DFT results

monoclinic CsKPdC2 (C2/m, No. 12), temperature: 300
functional: Boltzmann equation in r2SCAN
r2SCAN BTE lattice thermal conductivity at 300 K, averaged over x, y and z: 3.90 W/m·K
worst-direction phonon thermal conductivity kph at 300 K (Boltzmann transport, r2SCAN): 0.92 W/m·K
ratio of κL in the most conductive direction to that in the least conductive at 300 K (Boltzmann transport, r²SCAN): 10.66
mode-averaged phonon linewidth normalized by frequency at 300 K with the r2SCAN meta-GGA: 4.1 %
relative coherence contribution to the lattice thermal conductivity at 300 K (r2SCAN): 8.00 %